Magnesium-site lithium (LiMg) in Bi₂Mg₄O₉ in P3̄c1 (4d site at (1/3, 2/3, 0.31)) was studied in r2SCAN with HSE06 band edges, where its emission width at 300 K (electron capture at charge 0) equals 0.57 eV.